formula; space group; case; functional; remark; result
Cl-covered m-HfO2(-111) surface with 2.3 nm⁻² terminal and 6.9 nm⁻² bridging Cl; -; "O atom (bonded to H and C; donating an H bond to Cl) of intact adsorbed HCOOH, adsorbed at an areal density of 0.76/nm²"; HSE06 ΔSCF on r2SCAN+rVV10 geometries; not checked against measurements; core-level O 1s binding-energy shift (relative to O bonded to H and C in gaseous HCOOH) -0.56 eV
tantalum diboride; P6/mmm; Cl_i defect, energetically preferred site, Cl with 1 neighboring B; r²SCAN; "the real crystal is probably full of vacancies, unlike this ideal one; rough, from a coarse k-mesh"; relaxation volume 25.1 Å³
hafnium silicate; I41/amd; H_i-Ti_Hf associate, charge 0, spin 1/2, about C1 symmetry, nucleus: O with 1 Si at 1.61 Å, 1 Ti at 2.03 Å and 1 Hf at 2.20 Å, 2.03 Å from the atom with the most spin; r2SCAN on HSE06 geometries; in a test radical the isotropic part was over 25% off the all-electron value; "isotropic ¹⁷O hyperfine coupling a 3.13 MHz; axial ¹⁷O hyperfine coupling b (A∥ = a + 2b) -2.63 MHz"
BAs; F-43m; O on As's site at the As core of the 30° Shockley partial, Burgers vector 1/6⟨112⟩, line along ⟨110⟩, glide plane (111), core structure: glide set, with its core atoms paired along the line, one defect per 13.5 Å of line; HSE06 on r2SCAN geometries; "the same calculation in r2SCAN missed its lab check in Si; an electronic state is unsure"; binding energy to the dislocation (positive if they attract, charge 0) 2.02 eV
a-InGaO (In:Ga = 1:5); -; O atom (neighbours Ga at 1.86 Å (which has 4 O), Ga at 1.88 Å (5 O), Ga at 2.10 Å (5 O)), melt-quench model no. 2, without defects, 1 eV smearing, energy calibration from the experimental ZnO peak position; r2SCAN with half a core hole; "not checked against measurements; a learned potential made the glass"; "peak cross-section of the O K-edge absorption (1st of 3 peaks) 1.23 Mb; peak cross-section of the O K-edge absorption (2nd of 3 peaks) 0.95 Mb; peak cross-section of the O K-edge absorption (3rd of 3 peaks) 0.58 Mb"
gaseous WCl5(C2H4); -; name: pentachloro(ethylene)tungsten; G0W0@ωB97X-D3(BJ)//ωB97X-D3(BJ); not checked against measurements; "binding energy of occupied level 13 (counted from the highest, with levels of like energy grouped) 14.4 eV; binding energy of occupied level 14 (counted from the highest, with levels of like energy grouped) 15.0 eV; binding energy of occupied level 15 (counted from the highest, with levels of like energy grouped) 16.1 eV; binding energy of occupied level 16 (counted from the highest, with levels of like energy grouped) 17.6 eV; binding energy of occupied level 17 (counted from the highest, with levels of like energy grouped) 20.8 eV; binding energy of occupied level 18 (counted from the highest, with levels of like energy grouped) 24.4 eV"
interstitial In atom in the vicinity of the a-HfO2/a-In3GaZn2O8 interface; -; 5.3 Å into the amorphous HfO2 from interface 1, bonded to 6 O at charge +3, bonded to 1 Hf + 4 O at charge +1; HSE06; "one site in one model; the defect moves or rebonds away from this site; this method missed its lab check"; isotropic In-115 hyperfine coupling of the atom with the most spin (charge state +2) 9439.8 MHz
3C-gallium phosphide; -; Ni_Ga defect, overall spin moment 3 μB when the defect charge is 0, 2 μB when it is -1; HSE06; "from an extrapolated curve; such barriers missed their lab check, and real ones can be far lower"; classical capture barrier from the configuration-coordinate curves (hole capture at charge -1) 0.05 eV
CuBe; Pm-3m; stretched along [110], otherwise unconstrained; r²SCAN; -; "volume change (at 1% tensile strain) 0.5 %; volume change (at 2.5% tensile strain) 1.2 %; volume change (at 5% tensile strain) 2.7 %"
Er-doped polar orthorhombic ZrO2 (Pca2₁) with Er on 6.25% of cation sites and charge-compensating vacancies on 1.56% of O sites; -; (001)-oriented film at +2% epitaxial strain, biaxial, one Zr30Er2O63 special quasirandom structure, uniform switching in which polar layers become spacers and vice versa; PBEsol; not checked against measurements; "energy of the reversed state relative to the start, with the dopants left in place 9.1 meV per formula unit; spontaneous polarization (half the charge switched along c) 41.7 μC/cm²"
CH3I on Pt(111); -; -; RPBE//rev-vdW-DF2; the same calculation in rev-vdW-DF2 missed its lab check on binding energies; "harmonic free energy of adsorption at 10 Pa (200 °C) 0.89 eV; harmonic free energy of adsorption at 10 Pa (300 °C) 1.11 eV; harmonic free energy of adsorption at 10 Pa (400 °C) 1.33 eV"
zirconium silicate; I41/amd; N_O-N_O associate, charge state 0; r²SCAN; such values missed their lab check; "initial-state O 1s binding-energy shift from the perfect crystal (one atom 2.9 Å from the defect's centre) -0.08 eV; initial-state O 1s binding-energy shift from the perfect crystal (one atom 3.2 Å from the defect's centre) -0.16 eV; initial-state O 1s binding-energy shift from the perfect crystal (one atom 3.3 Å from the defect's centre) -0.13 eV; initial-state O 1s binding-energy shift from the perfect crystal (mean over 2 atoms 3.4 Å from the defect's centre) 0.18 eV; initial-state O 1s binding-energy shift from the perfect crystal (one atom 3.5 Å from the defect's centre) -0.03 eV; initial-state O 1s binding-energy shift from the perfect crystal (one atom 5.5 Å from the defect's centre) 0.24 eV"
wurtzite Al0.67Sc0.33N(0001) film sandwiched between Ti-terminated TiN(111) electrodes under short-circuit conditions; -; 8 cation planes thick, ordered alloy with zigzag chains of the rarer cation, rock-salt TiN strained to fit the film, abrupt single-domain model, with 1/3 H added for each outermost cation at its top interface, polarized away from the top interface; r2SCAN+rVV10; "the same calculation in HSE06 missed its lab check; the electrode is strained by up to 5.6%"; "electron barrier (interface that the polarization points away from) 0.76 eV; electron barrier (interface that the polarization points toward) 1.79 eV; hole barrier (interface that the polarization points away from) 2.66 eV; hole barrier (interface that the polarization points toward) 1.63 eV"
cluster of 4 W atoms on α-cristobalite SiO2(101) terminated by 2.4 OSi(CH3)3 and 2.4 OH groups per square nanometer; -; best structure from the search, no reaction with the substrate; r2SCAN+rVV10; "this method missed its lab check; may include a change of the surface itself; an atom lies within the surface; rests on an intact structure that is metastable against reacting with the surface"; "binding energy per atom against isolated adatoms (positive if bound) 3.37 eV; energy to detach one atom as an isolated adatom 5.04 eV; energy per atom relative to the bulk metal 4.45 eV; binding energy per atom against free atoms (positive if bound) 3.90 eV; energy to split into adsorbed clusters of 2 and 2 atoms 5.32 eV"
Re_3 cluster on β-Si3N4(10-10) with 4.5 NH2 and 4.5 NH groups per nm²; -; best structure from the search, no reaction with the substrate; r2SCAN+rVV10; "this method missed its lab check; may include a change of the surface itself; rests on an intact structure that is metastable against reacting with the surface; the flat form isn't level"; "binding energy per atom against isolated adatoms (positive if bound) 2.72 eV; energy to detach one atom as an isolated adatom 4.14 eV; energy per atom relative to the bulk metal 4.48 eV; binding energy per atom against free atoms (positive if bound) 3.48 eV"
polar orthorhombic (Pca21) HfO2 with Ba on 3.12% of the cation sites and W on 3.12% of the cation sites; -; stress-free, one quasi-random Hf30BaWO64 cell, single domain, axis 1 the long one and 3 along the polarization as counted from fluorite; r2SCAN+rVV10; -; "clamped-ion piezoelectric constant e33 0.61 C/m²; internal-strain part of the piezoelectric constant e33 -2.28 C/m²; clamped-ion elastic constant C33 444 GPa"
amorphous In-Zn oxide (In:Zn = 2:1); -; "In atom (neighbours O at 2.06, 2.07, 2.14, 2.19 and 2.23 Å; nearest metal Zn at 3.04 Å; 2.48 Å from the defect) at an O vacancy (charge +2; the missing O was bonded to 3 In; nearest metals In at 2.0 Å, In at 2.5 Å, In at 3.4 Å, In at 3.5 Å and In at 3.7 Å)"; LAK on r2SCAN geometries; "such values missed their lab check, which had only other elements; a learned potential made the glass"; "quadrupole coupling C_Q of ¹¹⁵In 215 MHz; field-gradient asymmetry η 0.83"
h-boron nitride; -; C_N-C_N associate, at the measured lattice, charge -1, spin 1/2, about C2v symmetry, nucleus: C with 3 B at 1.48 to 1.50 Å, part of the defect and with the most spin, mean of 2 alike; r2SCAN on HSE06 geometries; in a test radical the isotropic part was over 25% off the all-electron value; "isotropic ¹³C hyperfine coupling a 36.9 MHz; axial ¹³C hyperfine coupling b (A∥ = a + 2b) 31.7 MHz"
CuAu-I ordered InGaAs2; -; v_In-Si_Ga associate, In and Ga in alternate (001) planes (the real alloy is mostly random), charge 0, C1 symmetry, local vibrational mode: the 2nd highest of 3; HSE06 at r2SCAN's lattice; -; harmonic wavenumber (64-site cell, one k-point) 351 cm-1
diamond cubic silicon; Fd-3m; Ga_Si-Au_Si associate, charge 0, spin 1, about C3v symmetry, nucleus: Au with 3 Si at 2.42 Å and 1 Ga at 2.66 Å, part of the defect and with the most spin; DD-PBE0 on HSE06 geometries; "transition-metal guests' couplings missed their lab check; the ground state is unsure; the orbital term is left out, and may be large"; "isotropic ¹⁹⁷Au hyperfine coupling a -35.1 MHz; axial ¹⁹⁷Au hyperfine coupling b (A∥ = a + 2b) -9.42 MHz"
gas-phase reaction In(CH3O)2F + CH3OH → In(CH3O)3 + HF; -; -; r2SCAN-D4//ωB97X-D3(BJ); -; reaction enthalpy at 298 K 39.2 kJ/mol
gas-phase reaction SiH2I2 + (CH3)3CNH2 → SiHI2NHC(CH3)3 + H2; -; -; ωB97X-D3(BJ); -; "Si-N distance (new bond in the first product) 1.69 Å; Si-N Mayer bond order (new bond in the first product) 1.28; Hirshfeld charge on the Si in the first product 0.28 e; H-H distance (new bond in the second product) 0.76 Å; H-H Mayer bond order (new bond in the second product) 1.00"
O2* → 2 O* on Cl-precovered Ir(111) (7.8 Cl/nm²); -; lateral cell area: 1.03 nm²; RPBE//rev-vdW-DF2; "the layer rearranges into a higher form than its reference, and a lower one may exist; the search may have missed a lower arrangement of the layer; any barrier to entering the layer is left out"; energy of the transition state relative to the gas-phase reactant 0.22 eV
Cu; Fm-3m; Fe on Cu's site at the top of the slip by 1/2[1-10] on (110); r²SCAN; not checked against measurements; segregation energy (on the site nearest the fault plane, negative if bound) -0.023 eV
amorphous In-Zn oxide (In:Zn = 1:2); -; "Zn atom (bonded to 4 O; 3.24 Å from the defect) at interstitial H (charge -1; as H on metal; nearest metals Zn at 1.6 Å, Zn at 1.7 Å, Zn at 3.2 Å, Zn at 3.2 Å and Zn at 3.2 Å)"; r²SCAN; "not checked against measurements; a learned potential made the glass; usually not the lowest form at this charge; without the cell's charged background, about 0.2 eV higher per unit of positive charge; with the core hole its sign may differ"; "initial-state Zn 1s binding-energy shift (relative to its element's mean in the defect-free film) -0.04 eV; initial-state Zn 1s binding-energy shift (relative to the same atom without the defect) -0.03 eV"
surface step Cu(dmap)2* → Cu(CH3N(CH3)CH2CH(CH2)O)(dmap)* + H* on the Al-terminated θ-CuAl2(001) surface with a precoverage of 2.7 C2H5 per nm²; -; 1.83 nm² cell, dmap: 1-dimethylamino-2-propoxide; harmonic transition-state theory on r2SCAN+rVV10//rev-vdW-DF2; "the same calculation in rev-vdW-DF2 missed its lab check on clean surfaces' barriers; the surface itself rearranges; may be too fast, as any rise to the separated fragments isn't counted"; log10 of the reaction probability per collision from the gas (300 °C, if the layer doesn't block it) 0.0
Ta(CH3O)5(NH3)(ads) → Ta(CH3O)4(NH3)(ads) + CH3O(ads) on ε-TaN(10-11) (N termination); -; -; RPBE//rev-vdW-DF2; "the barrier may be too low, as DFT didn't follow the whole path; the top lies below the separated reactants or products"; activation barrier from the adsorbed reactant -0.06 eV
interstitial H near the HfSiO4/Si(001) interface; -; 0.2 Å inside a-HfSiO4, from interface 2, the lower Si(001)/a-HfSiO4 interface, bonded to 1 O in the +1 charge state and to 1 Si in the -1 state; r²SCAN; "one site in one model; shallow levels aren't counted; its depth differs with its charge"; "stable charge with the Fermi level at the VBM of Si 1 e; stable charge with the Fermi level at the CBM of Si -1 e"
O vacancy near the interface of an amorphous Al2O3 layer on a WSe2 monolayer; -; z = 1.7 Å into a-Al2O3 (z = 0 at interface 1), bonding neighbors: 3 Al; HSE06+D3(BJ); "one site in one model; one charge is only metastable; this method missed its lab check; includes rebonding"; "vertical level above valence band of monolayer WSe2 (charge +1 to 0) 1.63 eV; relaxation energy after the vertical transition (charge +1 to 0) 1.71 eV; mass-weighted displacement ΔQ between the charge states (+1/0) 7.1 amu^½ Å"
gas-phase reaction RuH(O)F3 + H2 → RuH2(O)F2 + HF; -; -; PBE0-D3(BJ)//ωB97X-D3(BJ); "the same calculation in ωB97M-V missed its lab check on activation energies; a species has a lower, rearranged form"; activation enthalpy at 298 K (from separated reactants, singlet path) 96.4 kJ/mol
gas-phase dissociative electron attachment e⁻ + MnCp(CO)(PH3) → MnCp(CO)⁻ + PH3; -; -; PBE0-D3(BJ)//ωB97X-D3(BJ); "not checked against measurements; a ground state's spin is unsure"; thermochemical threshold energy at 0 K 0.00 eV
amorphous In-Ga-Zn oxide (In:Ga:Zn = 1:3:2); -; "Ga atom (bonded to 4 O; 3.16 Å from the defect) at an O vacancy with one H 3.9 Å away (charge -1; as H on metal; the missing O was bonded to 1 Ga and 3 Zn; the metals nearest to the vacant site are Ga at 1.6 Å, Zn at 1.6 Å, Ga at 2.0 Å, Ga at 3.2 Å and Ga at 3.3 Å)"; HSE06 on r2SCAN geometries; "such values missed their lab check; a learned potential made the glass; it may ionize in a larger cell; metals trap two of the electrons, and in HSE06 such forms are almost never as stable as charge +1; the sign means little, as η is near 1"; quadrupole coupling C_Q of ⁷¹Ga -10.2 MHz